First-principles data

Within rev-vdW-DF2, AlH2Cp adsorbed on Al-terminated NiAl(100) (remark: an adsorbate's ring lies on the surface, and has nearly left its metal) is found to have a ΔZPE of adsorption of -0.01 eV, a Bader charge on the adsorbate (net) of -2.88 e, an adsorption-induced work function change at a coverage of one adsorbate per 1.0 nm² of -0.05 eV and a largest harmonic frequency of the adsorbed species of 2956 cm^-1.

Within RPBE//rev-vdW-DF2, CHNC(CH3)NC(ads) → CH3C(N)NC(ads) + CH(ads) on mixed-terminated (Al/Ru) RuAl(110) (remark: not checked against measurements) is found to have an energy of reaction with all species adsorbed separately of -0.18 eV.

Within LAK on r2SCAN geometries, an O atom (bonded to 2 In and 1 Zn at 1.94 to 2.25 Å) in amorphous In-Zn oxide (In:Zn = 1:5) (defect-free, quenched sample 6) (remark: such values missed their lab check; a learned potential made the glass) is found to have a nuclear quadrupole coupling constant C_Q of ¹⁷O of -2.38 MHz.

Within LDA, In-Gd co-doped wurtzite AlN with 4.17% In and 4.17% Gd on the cation sites (zero stress, one Al44In2Gd2N48 SQS supercell, coherent switching path through the planar layered-hexagonal structure) (remark: the same calculation in r2SCAN+rVV10 missed its lab check; real films switch at far lower fields) is found to have an intrinsic Ec from the steepest slope of the path (forward) of 29.0 MV/cm and an Ec (intrinsic, max. path slope, backward) of 28.0 MV/cm.

Ir(hfac)(CO)2 adsorbed on Ir(111) precovered with 4.3 C2H5 per nm² (1.61 nm² cell, hfac: hexafluoroacetylacetonate) was studied in rev-vdW-DF2, where its Bader charge on the adsorbate (net) equals -0.57 e, its adsorption-induced work function shift Δφ equals 0.23 eV and its largest harmonic frequency of the adsorbed species equals 3160 cm^-1.

Within LDA on r2SCAN+rVV10 geometries, substitutional Y_Hf defect at the (010) 180° domain wall of Pca2_1 HfO2 (in-register polar layers, tetragonal pattern unchanged, biaxial strain -2% normal to the polar axis, defect charge -1, non-polar parent-cell position (0, 0, 0), 1 defect/52 Å² of wall, oxygen not leaving its cation tetrahedron as the wall moves) (remark: not checked against measurements; uncorrected for its images' field, which can attract the wall) is found to have an overall DW propagation barrier across the defect site (easier direction) of 0.507 eV and an overall energy barrier for the domain wall to pass the defect, harder direction of 0.776 eV.

Within rev-vdW-DF2 on r2SCAN+rVV10 geometries, the reaction P=O + H2 → P(H)-OH of one molecule with one P=O bond in Si32P4O74 supercell representing PSG with Si/P = 8 (selected typical bond: 1.45 Å, bonds from target P to O: 1.45, 1.55, 1.58 and 1.58 Å, coordination of the double-bond O: 1 P) (remark: not checked against measurements; the glass is a bond-switching model) is found to have an energy of the pre-reaction complex relative to the gas-phase molecule and the bare glass of -0.11 eV.

Cl on N's site beside Cl on N's site in free-standing monolayer h-BN was studied in dielectric-dependent range-separated hybrid r2SCAN (remark: the same atoms are lower as another defect; such values missed their lab check), where its (−1/0) level relative to the valence band maximum equals 5.90 eV and its ε(0/-1) − E_vac equals -1.95 eV.

Within G0W0@r2SCAN + r2SCAN relaxation energies, Bi on Li's site in ferroelectric LiTaO3 (space group R3c) (remark: spin-orbit coupling matters here, and is left out; an unsure finite-size correction; the host's gap is unsure; not converged with the cell's size; not checked against measurements) is found to have a (+2/+4) level relative to the valence band maximum of 1.67 eV.

Ge on Si's site next to Mg on Si's site in 4H-SiC (space group P63mc) (on the hexagonal site of Si and the quasi-cubic site of Si, net spin 3 μB at charge +1 and 2 μB at charge 0) was studied in r²SCAN (remark: the pair isn't bound at some charges; such barriers missed their lab check, and real ones can be far lower), where its classical hole capture barrier at charge 0 from the configuration coordinate diagram equals 0.03 eV and its nonradiative hole capture barrier in the Marcus approximation, charge state 0 before capture equals 0.02 eV.

a 4-layer stack of WS2 in AbA BcB CaC BcB stacking (sites lettered from the bottom, anions in capitals) was studied in rev-vdW-DF2 (remark: not checked against measurements; this method probably binds layers somewhat too strongly), where its interlayer E_bind (per interface) equals 22.51 meV/Å^2.

Si–Si bond cleavage by HF in water at the (100)-like SiH2-Si edge site of the H-terminated Si10 cage cluster (3 additional explicit water molecules, 1 M etchant, associative mechanism) was studied in ωB97M-V/SMD//B3LYP-D4 (remark: this method missed its lab check), where its G(reactant complex) − G(separated reactants) at 25 °C equals 26.7 kJ mol⁻¹, its G_rel of the 1st intermediate (adduct, T = 25 °C, referenced to separated reactants) equals 77.5 kJ mol⁻¹, its Gibbs free energy of the second intermediate (bond cleaved, new group on the central atom) relative to the separated reactants at 25 °C equals 92.6 kJ mol⁻¹ and its ΔG of the product complex vs. separated reactants (25 °C) equals -29.7 kJ mol⁻¹.

Within r2SCAN+rVV10, a surface O atom (bonded to H and Zn, and to In of the adsorbate; accepting an H bond from O; 0.1 Å above the adsorbate-free surface's top heavy atom) beside the adsorbed product of the step O-H* + InMe3 → O-InMe2* + CH4 on hydroxylated wurtzite ZnO(10-10), with 3.0 terminal OH, 3.0 bridging OH and 3.0 H2O per nm² of surface (coverage = 0.75/nm2) (remark: the product may have lower forms) is found to have a length of the O–H bond of 0.97 Å, a length of the O–Zn bond of 1.96 Å, an O–In bond length to the adsorbate of 2.24 Å and a length of the hydrogen bond accepted from oxygen, measured between H and the acceptor of 1.87 Å.

Within DD-PBE0 on HSE06 geometries, a defect pair of S substituting for O and Si substituting for Hf (SO–SiHf) in monoclinic HfO2 (charge +1, spin 1/2, on the O site with 4 Hf at a mean 2.20 Å, about C1 symmetry, nucleus: S with 1 Si at 2.18 Å, 1 O at 2.35 Å and 3 Hf at 2.57 to 2.76 Å, part of the defect and with the most spin) (remark: this charge is never the stable one; the sign means little, as η is near 1) is found to have a ³³S quadrupolar coupling constant CQ of -25.8 MHz.

Within DD-r2SCAN, a defect pair of Si substituting for Al and a vacancy on the N sublattice (SiAl–VN) in w-AlN (μ_tot(q = -2) = 0 μB, μ_tot(q = -3) = 1 μB) (remark: one charge is never the lowest (negative U); one vibration describes it poorly; such barriers missed their lab check, and real ones can be far lower) is found to have a classical barrier to electron trapping by the defect in charge state -2, from configuration-coordinate curves of 0.00 eV and a nonradiative electron capture barrier in the Marcus approximation, charge state -2 before capture of 0.00 eV.

The removal of one surface atom as TiF(g) on rearranged form of bare C54-TiSi2(001), after adsorbing 3.8 F per nm² (1.57 nm² cell) was studied in RPBE//r2SCAN+rVV10 (remark: not checked against measurements; a rebuilt layer, which a real surface needn't reach; an upper bound), where its lowest-energy removal cost among the sites examined, any ligands taken off the surface equals 5.22 eV.

Pr-substituted polar orthorhombic Hf0.5Zr0.5O2 with Pr on 6.25% of cation sites and 1.56% of the O sites vacant to compensate it (zero stress, single Hf15Zr15Pr2O63 SQS cell, homogeneous polarization switching with polar and spacer layers interchanged) was studied in r²SCAN (remark: the same calculation in r2SCAN+rVV10 missed its lab check; the saddle didn't fully converge; another path to the same state is lower; real films switch at far lower fields), where its intrinsic Ec from the steepest slope of the path (forward) equals 12.4 MV/cm and its Ec (intrinsic, max. path slope, backward) equals 7.9 MV/cm.

Within binary-encounter-Bethe (BEB) theory on Hartree-Fock orbitals with an ωB97M-V threshold, gaseous SbHBr (name: bromohydridoantimony) (remark: this method missed its lab check) is found to have a maximum total ionisation cross section by electron impact of 9.34 Å².

Interstitial F (2.1 Å into the orthorhombic Hf0.5Zr0.5O2 from the electrode's outer plane that the polarization points away from; nearest its centre are F at 0.0 Å, Ti at 2.1 Å and Zr at 2.1 Å) in a stack of orthorhombic Hf0.5Zr0.5O2 between TiN(111) electrodes with 5.6 more O per nm² was studied in PBEsol on r2SCAN geometries (remark: atoms' shifts narrowly missed their lab check; one small model of the interface; the oxide has a head-to-head domain wall), where its defect-induced O 1s BE shift in the initial-state approximation (one atom, 2.5 Å from the defect center) equals -0.28 eV, its defect-induced O 1s BE shift in the initial-state approximation (one atom, 2.6 Å from the defect center) equals -0.07 eV, its defect-induced O 1s BE shift in the initial-state approximation (one atom, 2.7 Å from the defect center) equals -0.13 eV, its defect-induced O 1s BE shift in the initial-state approximation (one atom, 3.0 Å from the defect center) equals -0.16 eV, its defect-induced O 1s BE shift in the initial-state approximation (one atom, 3.2 Å from the defect center) equals -0.09 eV and its defect-induced Zr 3d BE shift in the initial-state approximation (one atom, 3.3 Å from the defect center) equals 0.00 eV.

α-Ga2O3:Ce (R-3c) with Ce_Ga on 3.12% of Ga sites, 1.3×10²¹ cm⁻³ (periodically repeated neutral dopants, lattice constants fixed at the undoped r2SCAN values, no SOC) was studied in HSE06 on r2SCAN geometries (remark: not checked against measurements; the valence band edge is ill-defined), where its theoretical mean energy of the majority-spin Ce f level in the gap (above the valence band edge) equals 3.71 eV, its theoretical bottom of the majority-spin Ce f level in the gap (above the valence band edge) equals 3.71 eV, its theoretical top of the majority-spin Ce f level in the gap (above the valence band edge) equals 3.71 eV, its filling of the majority-spin Ce f level in the gap equals 100 % and its share on Ce of the majority-spin Ce f level in the gap equals 98 %.

Within r2SCAN + harmonic transition-state theory, a normal Si–Si bond in the vicinity of the Si(001)-SiO2 interface (model no. 3) (1.6 Å into the Si from interface 1, total charge 0, reaction: Si-Si + NH3 → Si-NH2 + H-Si) (remark: one path at one site in one model; more than one step, with one saddle converged; only H's modes are counted; no tunnelling; not checked against measurements) is found to have a H/D KIE for the forward step at 125 °C of 4.7, a H/D KIE for the forward step at 400 °C of 2.6, a factor by which the reverse reaction is faster with hydrogen than with deuterium at 125 °C of 1.9 and a factor by which the reverse reaction is faster with hydrogen than with deuterium at 400 °C of 1.6.

Within LDA, In-substituted polar orthorhombic ZrO2 with In on 6.25% of cation sites and 1.56% of the O sites vacant to compensate it (in-plane lattice fixed to the polar phase's (001) plane at -2% biaxial strain, most stable orientation of this phase, one Zr30In2O63 special quasirandom structure) (remark: not checked against measurements) is found to have an energy referenced to the polar Pca21 film of -25.3 meV per formula unit.

Within PBEsol on HSE06+D3(BJ) geometries, an O vacancy with added F (charge +1; 1.0 Å into the amorphous HfO2 from the interface; nearest its centre are F at 0.0 Å, Hf at 2.1 Å and Hf at 2.2 Å) in a stack of amorphous HfO2 on monolayer MoS2 (remark: atoms' shifts narrowly missed their lab check; one small model of the interface) is found to have an initial-state O 1s BE shift due to the defect for the atom with the higher of 2 distinct values 3.8 Å from its center of 0.38 eV and a defect-induced O 1s BE shift in the initial-state approximation (one atom, 4.0 Å from the defect center) of 0.16 eV.

Within r²SCAN, zinc blende Al0.75Sc0.25N with Ca on 4.17% of the cation sites and Hf on 4.17% of the cation sites (stress-free, one quasi-random Al32Sc12Hf2Ca2N48 cell) (remark: not checked against measurements) is found to have an a lattice parameter of 4.555 Å.

a single helium atom on a suspended single-layer 1H-WSe2 membrane with one selenium atom missing from its upper side (at the saddle point for passage through the sheet) was studied in r2SCAN+rVV10, where its distortion energy of the sheet equals 1.07 eV and its total magnetic moment equals 0.00 μ_B.

A C atom (in C12H29O4Zr; bonded to H, O and 2 C; C-O 1.46 Å, C-C 1.51 Å) of reacted Zr(OiPr)4 (turned into C12H29O4Zr (with H from the slab, on O)) on α-cristobalite SiO2(101) with 4.9 single silanols per nm² (coverage 0.61 per nm²) was studied in r2SCAN on r2SCAN+rVV10 geometries (remark: other products may be lower), where its C Bader charge (ground state) equals 0.46 e, its atoms-in-molecules (AIM) charge on C with the core vacancy present and its charge counted equals -0.58 e and its screening electrons gained by the adsorbate with the core hole (Bader count, which overstates charge transfer) equals 0.07.

Within LAK on r2SCAN geometries, an O atom (bonded to 1 In and 2 Ga at 1.85 to 2.30 Å) in amorphous indium gallium oxide with an atomic In:Ga ratio of 1:2 (pristine, quenched model 3) (remark: such values missed their lab check; a learned potential made the glass) is found to have a nuclear quadrupole coupling constant C_Q of ¹⁷O of 5.75 MHz.

Within ωB97X-D3(BJ), the gas-phase formation of Al(CH3CH2O)(CH3)2 and CH4 from Al(CH3)3 and CH3CH2OH by protonolysis is found to have an Al–C interatomic distance for the bond that reacts in the first reactant of 1.96 Å, an Al–C Mayer bond order in the first reactant (reacting bond) of 1.05, a q_Hirshfeld(Al) in the first reactant of 0.59 e, a r(H-O) for the reacting bond of reactant 2 of 0.96 Å and a H–O Mayer bond order in the second reactant (reacting bond) of 0.98.

Within PBEsol on HSE06 geometries, a substitutional Os dopant (OsC) in cubic diamond (C) (charge -1, spin 1/2, about C3v symmetry, nucleus: C with 4 C at 1.52 to 1.55 Å, 4.03 Å from the atom with the most spin, mean of 3 alike) is found to have an isotropic HFCC for ¹³C of 21.8 MHz, a dipolar ¹³C hyperfine coupling constant T (A∥ = a_iso + 2T) of 1.14 MHz and a net unpaired spin inside the atomic Voronoi polyhedron of 0.011 electrons.

One H2 molecule in Y2Si2O7 with an amorphous structure was studied in r2SCAN+rVV10 (remark: not checked against measurements; a learned potential made the glass; in some cells a lower path may be missing), where its activation energy for permeation, from the gas phase to the top of the easiest path through the glass (median of 5 cells) equals 1.42 eV, its permeation activation energy EP including zero-point energy (highest point of the easiest path across the glass, gas-phase reference, 5-cell median) equals 1.58 eV, its median migration energy Em of 5 model cells (deepest site to the peak of the lowest-barrier path across the glass) equals 1.52 eV and its migration energy Em including zero-point energy (highest point of the easiest path across the glass, relative to the most stable site, 5-cell median) equals 1.60 eV.

Within r²SCAN, fluorine substituting for oxygen in amorphous indium gallium zinc oxide (In:Ga:Zn = 1:4:1) (on a host O site, original nearest neighbours Ga (1.81 Å), Ga (1.87 Å) and Zn (1.94 Å)) (remark: a learned potential made the glass; not checked against measurements; one site in one model) is found to have a Fermi level, counted upwards from the conduction band minimum, at which the ion takes two electrons and parts into a neutral O vacancy and a distant ion (charge +1) of 0.49 eV.

A defect pair of Ga substituting for Zr and La substituting for Zr (GaZr–LaZr) in m-ZrO2 (charge -1, spin 1/2, about C1 symmetry, nucleus: La with 7 O at 2.24 to 2.52 Å, part of the defect, 4.44 Å from the atom with the most spin) was studied in PBEsol on HSE06 geometries (remark: this charge is never the stable one; the isotropic part lacks core polarization), where its ¹³⁹La isotropic hyperfine coupling constant equals 82.1 MHz and its lanthanum-139 axial hyperfine parameter b (with A∥ = a + 2b) equals 24.4 MHz.